amorphous InGaZnO4 generated with a cooling rate of 3 K/ps, O atom (neighbours Ga at 1.83 Å (which has 4 O), Ga at 1.87 Å (5 O), In at 2.22 Å (5 O); 3.32 Å from the defect) at an O vacancy (charge 0; the missing O was bonded to 2 In and 1 Zn; nearest metals In at 1.8 Å, In at 1.9 Å, Zn at 2.0 Å, Ga at 3.0 Å and Zn at 3.4 Å), broadening of 1 eV, energy axis shifted so the ZnO peak matches experiment by r2SCAN with a full core hole (remark: not checked against measurements; a learned potential made the glass) -> O K-edge σ_abs at peak 1 of 3 0.82 Mb, σ_peak (O K-edge, 2nd of 3 peaks) 1.03 Mb, peak absorption cross section σ_peak at the oxygen K edge (3rd peak out of 3) 0.48 Mb
amorphous In-Ga-Zn oxide (In:Ga:Zn = 3:1:1), O atom (neighbours In at 2.11 Å (which has 6 O), In at 2.13 Å (6 O), In at 2.19 Å (6 O), In at 2.37 Å (6 O)), defect-free, quenched sample 3, 1 eV broadening, energy scale calibrated to ZnO's measured peak by r2SCAN with a full core hole (remark: not checked against measurements; a learned potential made the glass) -> O K-edge σ_abs at peak 1 of 4 1.20 Mb, σ_peak (O K-edge, 2nd of 4 peaks) 0.70 Mb, peak absorption cross section σ_peak at the oxygen K edge (3rd peak out of 4) 0.64 Mb, maximum cross-section of the 4th of 4 peaks in the O K-edge absorption spectrum 0.39 Mb